Simulation summary

NiPd3O8 (R-3m) / r²SCAN / magnetic moment 0.0 Bohr magnetons per atom
Rb3CuO3 (P21/c) / r2SCAN+U / magnetic moment 0.0 Bohr magnetons per atom
AgHfLi2Pt2 (P4/mmm) / GGA-PBEsol / magnetic moment 0.0 Bohr magnetons per atom
CaCdO2 (R-3m) / r²SCAN / magnetic moment 0.0 Bohr magnetons per atom
Al4Si3O12 (C2/m) / r²SCAN / magnetic moment 0.0 Bohr magnetons per atom
AsP3 (R3) / HSE / magnetic moment 0.0 Bohr magnetons per atom
O11TeZr4 (P-1) / HSE / magnetic moment 0.0 Bohr magnetons per atom
ordered In0.4Al0.6Sb (Cmc21) / r2SCAN+rVV10 / magnetic moment 0.0 Bohr magnetons per atom
Bi2MnO4 (P4/ncc) / r2SCAN+U / magnetic moment 0.0 Bohr magnetons per atom
Ta2ReMn (Fm-3m) / r2SCAN+rVV10 / magnetic moment 0.0 Bohr magnetons per atom
Ba3GaN3 (Pnma) / HSEsol / magnetic moment 0.0 Bohr magnetons per atom
ZnSi2As2Se2 (P-42m) / r2SCAN+rVV10 / magnetic moment 0.0 Bohr magnetons per atom
La2MgO6Si (R-3) / r²SCAN / magnetic moment 0.0 Bohr magnetons per atom
C3Mo2Ta2 (C2/m) / r²SCAN / magnetic moment 0.0 Bohr magnetons per atom
La5CuBi3 (P63/mcm) / GGA-PBEsol / magnetic moment 0.0 Bohr magnetons per atom
Al5CuRe8 (P4/nmm) / r²SCAN / magnetic moment 0.0 Bohr magnetons per atom
LaTh2CuAs4 (I-42d) / r²SCAN / magnetic moment 0.0 Bohr magnetons per atom
B6Be13 (C2/m) / r²SCAN / magnetic moment 0.0 Bohr magnetons per atom
F5InOZn2 (Cmmm) / r2SCAN+rVV10 / magnetic moment 0.0 Bohr magnetons per atom
ZrAuAl (F-43m) / r²SCAN / magnetic moment 0.0 Bohr magnetons per atom
Ge3Na2P3 (C2/m) / r2SCANh / magnetic moment 0.0 Bohr magnetons per atom
BNbRe2 (Cmcm) / r²SCAN / magnetic moment 0.0 Bohr magnetons per atom
Al3Li3Mg4 (P63/mmc) / r²SCAN / magnetic moment 0.0 Bohr magnetons per atom
AlCu4Zn5 (R-3m) / r²SCAN / magnetic moment 0.0 Bohr magnetons per atom